Simulation summary

Calculations on MeSH adsorbed on fluorinated monoclinic HfO2(-111), with 18.3 F per nm² (coverage 0.76 per nm², intact) with RPBE-D3//r2SCAN+rVV10 (remark: not checked against measurements; the surface is metastable, as it has a lower form; a bond of the surface opens) yield an adsorption energy (negative if bound) of -0.60 eV. Calculations on Ta(NMe2)5 adsorbed on Si(100)-(2×1), with one H on each dimer atom (molecular adsorbate, areal density 0.85 nm⁻²) with RPBE-D3//r2SCAN+rVV10 (remark: not checked against measurements) yield an adsorption energy (negative if bound) of -0.73 eV.